First-principles data

Compound, System, Theory, Result
second transition state in the aqueous cleavage of the Sn-O bond of Sn(CH3)(OH)2-OSn(OH)2CH3 (a cluster model of a tin-oxo resist) by HF2⁻, "3 further explicit waters, etchant at 1 mol/L, a path on which the metal first binds the new group; at this point: Sn-F forms", ωB97M-V/SMD//B3LYP-D4, WBI of the Sn–O bond to the leaving group 0.30; q_IAO(leaving O) -0.87 e; Sn-F WBO (bond being formed) 0.10
intermediate (IM) on the aqueous-phase pathway for Sn–O bond breaking by HF in the SnF3-OSn(OH)3 cluster model of SnO2, "3 further explicit waters, etchant at 1 mol/L, a path on which the metal first binds the new group; at this point: with the bond whole and a new group other than water on the metal", ωB97M-V/SMD//B3LYP-D4, WBI of the Sn–O bond to the leaving group 0.44; IAO partial charge of the central Sn 2.13 e; q_IAO(leaving O) -0.85 e